Computed values

RPBE//rev-vdW-DF2 run on reaction TiF4* + Si* → TiF3* + SiF* on Si-terminated C54-TiSi2(111) precovered with 8.8 Si per nm², 1.36 nm² surface supercell (remark: this method puts whole depositions too far uphill) finished: reaction energy for separately adsorbed reactants and products = 0.13 eV
r²SCAN+rVV10//rev-vdW-DF2 run on Langmuir–Hinshelwood step TiCl4* + H* → TiCl3* + HCl* on the Al-terminated (110) face of γ-TiAl (remark: this method puts whole depositions too far uphill; the energy of spin polarization is rev-vdW-DF2's; the slab's lower magnetic state isn't used) finished: reaction energy for separately adsorbed reactants and products = 2.31 eV
RPBE//rev-vdW-DF2 run on splitting of Ti(NH)I* into TiI* + NH* on the mixed nitrogen/titanium-terminated TiN(100) surface (remark: this method puts whole depositions too far uphill) finished: reaction energy for separately adsorbed reactants and products = 2.22 eV
optB88-vdW//r²SCAN+rVV10 run on amorphous HfO2 with no terminating surface groups, reaction HfCl4 → HfCl3* + Cl* at a full inhibitor layer of (dimethylamino)trimethylsilane (bound by SiMe3(NMe2) → SiC3H9* + C2H6N*; 0.8 per nm²), 1.19 nm² surface unit cell (remark: not checked against measurements; one patch of a glass that a learned potential made) finished: reaction energy to the adsorbed products, relative to the separated reactants = -3.11 eV
RPBE//rev-vdW-DF2 run on the reaction Ta((CH3)3CN)N* → TaN* + (CH3)3CN* on N-terminated ε-TaN(10-11) (remark: this method puts whole depositions too far uphill) finished: reaction energy for separately adsorbed reactants and products = -0.03 eV
RPBE//rev-vdW-DF2 run on loss of one H atom from adsorbed C2H6 to the surface, forming C2H5* and H*, on Al-terminated RuAl(100) (remark: not checked against measurements) finished: reaction energy for separately adsorbed reactants and products = 0.20 eV
r²SCAN+rVV10//rev-vdW-DF2 run on the reaction SiHCl3* → SiHCl2* + Cl* on Si-terminated tetragonal MoSi2(112) (remark: not checked against measurements) finished: reaction energy for separately adsorbed reactants and products = -1.40 eV
r²SCAN+rVV10//rev-vdW-DF2 run on the reaction Si3H8* → SiH3SiH2SiH2* + H* on Si-terminated CoSi2(111) (remark: not checked against measurements; an adsorbed state has a lower form, perhaps behind a barrier; a pose with a barely broken bond is lower) finished: reaction energy for separately adsorbed reactants and products = -1.30 eV
HSE06-D3(BJ)//r²SCAN+rVV10 run on β-Si3N4(0001) terminated with 6.0 NH2 and 6.0 NH groups per nm², reaction N-SiCl3* + N2H4 → N-SiCl2(NHNH2)* + HCl (co-reactant's ligand exchange; following N-H* + SiCl4 → N-SiCl3* + HCl; the grafted Si is bonded to one NH of the surface), surface cell area 1.50 nm² (remark: not checked against measurements; other bonds change too) finished: overall reaction energy, from separated reactants to separated products = 0.35 eV, reaction energy to the adsorbed product state, referenced to the separated reactants, before desorption = -0.84 eV, product desorption energy = 1.19 eV
r²SCAN+rVV10//rev-vdW-DF2 run on surface reaction CH2CC(ads) → CH2C(ads) + C(ads) on Mo/N-terminated β-Mo2N(001) (remark: not checked against measurements; the program warned about an electronic state) finished: reaction energy for separately adsorbed reactants and products = -0.67 eV
RPBE//rev-vdW-DF2 run on decomposition of CH3CH2CHC* to CH3CHCHC* and H* on the Sc/Si-terminated (010) surface of ScSi indexed with c < a < b (remark: not checked against measurements; the program warned about an electronic state) finished: reaction energy for separately adsorbed reactants and products = -0.03 eV
r²SCAN+rVV10 run on amorphous SiO2 surface bearing 4.1 OH groups per nm², reaction O-H* + HfCpCl3 → O-Hf(C5H5)Cl2* + HCl (HfCpCl3 = trichloro(cyclopentadienyl)hafnium) at a full inhibitor layer of acetic acid (bound by AcOH + OH* → C2H3O2* + H2O; 3.4 per nm²), 1.45 nm² surface unit cell (remark: not checked against measurements; one patch of a glass that a learned potential made; the slab has a lower form) finished: reaction energy to the adsorbed products, relative to the separated reactants = 0.56 eV
ωB97M-V//r²SCAN+rVV10 run on amorphous Al2O3 surface bearing 7.2 OH groups per nm², reaction OH* + BuPO3H2 → O2P(OH)Bu* + H2O (BuPO3H2 = butylphosphonic acid), 1.11 nm² surface unit cell (remark: not checked against measurements; one patch of a glass that a learned potential made; the path is probably at a poor site; the slab has a lower form) finished: net reaction energy with reactants and products at infinite separation and the surface annealed = -1.27 eV
r²SCAN on r²SCAN+rVV10 geometries run on amorphous SiBCN with 8% H (modelled as Si28B24N54C8H10), reaction Si-C + H2O → Si-OH + H-C of one molecule with one Si-C bond, lowest found in a search over such bonds (remark: the same calculation in r2SCAN+rVV10 missed its lab check on reaction energies; the glass is a bond-switching model; this glass's gap and easiest reactions may be those of defects) finished: energy of the product minus that of the free molecule plus the empty glass = -1.38 eV
r²SCAN+rVV10//rev-vdW-DF2 run on the reaction ZrI4* → ZrI3* + I* on Si-terminated ZrSi2(021) (axes c < a < b) (remark: this method puts whole depositions too far uphill) finished: reaction energy for separately adsorbed reactants and products = -0.93 eV
RPBE//r²SCAN+rVV10 run on uncovered Re(0001) surface, etch step Cl2(g) → 2 Cl (each on 3 Re) (Cl2 breaking its Cl-Cl bond), surface unit cell of 1.05 nm² (remark: not checked against measurements) finished: energy change from the separated reactants to the product = -4.00 eV
r²SCAN+rVV10//rev-vdW-DF2 run on the reaction CH3C* → CH2C* + H* on Ru(0001) (remark: not checked against measurements) finished: reaction energy for separately adsorbed reactants and products = -0.18 eV
RPBE//r²SCAN+rVV10 run on stepped 4H-SiC(0001) surface with bilayer steps, H-terminated except at the reaction site, reaction SiH2(g) → SiH2* (addition to dangling bonds; the Si atom bridges the two sites) at an atom of a step's edge and a top atom bonded to it (bare C and bare Si), surface cell area 2.62 nm² (remark: not checked against measurements; a structure isn't fully relaxed) finished: energy change on going from the separated reactants to the product = -2.77 eV
optB88-vdW//rev-vdW-DF2 run on the reaction Al(CH3CH(CH2)CH3)(Me-amd)* → Al(CH3CH(CH2)CH3)* + Me-amd* on Al/Sc-terminated Al3Sc(111), Me-amd: N,N'-dimethylacetamidinate (remark: this method puts whole depositions too far uphill) finished: reaction energy for separately adsorbed reactants and products = 0.07 eV
rev-vdW-DF2 run on SiCH3* + H* → CH4* + Si* on Ni(111) (remark: not checked against measurements) finished: reaction energy for separately adsorbed reactants and products = 0.75 eV
rev-vdW-DF2 run on reaction Rh(CH3C(O)CC(CH3)O)(acac)2* → Rh(acac)2* + CH3C(O)CC(CH3)O* on Al/Rh-terminated RhAl(110), acac: acetylacetonate (remark: this method puts whole depositions too far uphill; the surface itself rearranges; close to its periodic image, so may depend on the cell's size) finished: reaction energy for separately adsorbed reactants and products = -0.23 eV
optB88-vdW//rev-vdW-DF2 run on reaction Al(C2H5)2(Cp)* → Al(C2H5)(Cp)* + C2H5* on Al/Ni-terminated NiAl(110) (remark: this method puts whole depositions too far uphill) finished: reaction energy for separately adsorbed reactants and products = -0.07 eV
r²SCAN+rVV10 run on Si(100)-(2×1), with one H on each dimer atom, reaction Si-H* + Si2H6 → Si-SiH3* + SiH4, 1.18 nm² cell (remark: not checked against measurements) finished: reaction energy to the adsorbed products, relative to the separated reactants = -0.45 eV, energy of the separated products relative to the separated reactants = -0.29 eV, by-product desorption energy = 0.16 eV
r²SCAN+rVV10//rev-vdW-DF2 run on loss of one Cl atom from adsorbed SiCl2OCH3 to the surface, forming SiClOCH3* and Cl*, on Si-terminated TaSi2(10-12) (remark: not checked against measurements) finished: reaction energy for separately adsorbed reactants and products = 0.05 eV
r²SCAN+rVV10//rev-vdW-DF2 run on elementary step CCHOH* + * → CCHO* + H* on Ir(111) (remark: not checked against measurements) finished: reaction energy for separately adsorbed reactants and products = 0.29 eV
r²SCAN+rVV10 run on hydroxylated m-ZrO2(-111) with 4.5 bridging OH/nm², reaction [C4H9S]* + Ru(EtCp)2 → EtCp* + [C4H9S]Ru(EtCp) (Ru(EtCp)2 = bis(ethylcyclopentadienyl)ruthenium) at a full inhibitor layer of butanethiol (bound by BuSH + OH* → C4H9S* + H2O; 3.0 per nm²), 1.33 nm² surface unit cell (remark: not checked against measurements) finished: energy of the separated products relative to the separated reactants = 3.09 eV
rev-vdW-DF2//r²SCAN+rVV10 run on bare Ge(100), with buckled dimers (p(2×2)), reaction SiH4 → SiH3* + H*, 1.28 nm² cell (remark: not checked against measurements) finished: reaction energy to the adsorbed products, relative to the separated reactants = -1.17 eV
rev-vdW-DF2 run on loss of one O atom from adsorbed MoOCl3 to the surface, forming MoCl3* and O*, on Si-terminated Mo3Si(110) (remark: this method puts whole depositions too far uphill) finished: reaction energy for separately adsorbed reactants and products = -0.13 eV
rev-vdW-DF2 run on elementary step AlHCl2* + * → AlHCl* + Cl* on Mo(110) (remark: this method puts whole depositions too far uphill) finished: reaction energy for separately adsorbed reactants and products = -0.70 eV
RPBE//rev-vdW-DF2 run on loss of one H atom from adsorbed CH3CH(C)CH3 to the Al/Co-terminated CoAl(110) surface, leaving CH3C(C)CH3* and H* (remark: not checked against measurements) finished: reaction energy for separately adsorbed reactants and products = -0.08 eV
r²SCAN on r²SCAN+rVV10 geometries run on Si40C44H60 model of a-SiC:H at 42 at% H, reaction Si-H + NH3 → Si-NH2 + H2 of one molecule with one Si-H bond, for one reaction site picked to give a low-energy transition state, where H bonded to 1 Si is displaced from Si bonded to 1 H and 3 C, breaking a 1.5 Å bond (remark: the same calculation in r2SCAN+rVV10 missed its lab check on reaction energies; the glass is a bond-switching model) finished: energy of reaction (referenced to the free gas and pristine glass, with the byproduct desorbed to the gas phase, negative when favorable) = -0.24 eV
r²SCAN+rVV10//rev-vdW-DF2 run on decomposition of adsorbed cyclic CH(SiH2)CHCHCHCH to adsorbed cyclopentadienyl and adsorbed SiH2 on the silicon-terminated (011) surface of PtSi (axes ordered b < a < c) (remark: not checked against measurements) finished: reaction energy for separately adsorbed reactants and products = 0.49 eV